DFT results

1. zinc-blende ZnS (F-43m, #216): r2SCAN meta-GGA net moment 0.00 μB/atom
2. tetragonal Cd<sub>2</sub>Rb<sub>2</sub>AsI<sub>3</sub> (P-4m2, #115): r2SCAN+rVV10 density 4.69 g/cm³, energy above competing phases 19 meV/atom, cohesive energy 2.49 eV/atom
3. orthorhombic ordered Mg<sub>0.2</sub>Cd<sub>0.2</sub>Zn<sub>0.6</sub>O (100) surface (Pna2<sub>1</sub>, #33): r2SCAN meta-GGA ionization energy 5.71 eV
4. Hf2CuGe3Te (P4/nmm): r2SCAN+rVV10 volume 18.8 Å³/atom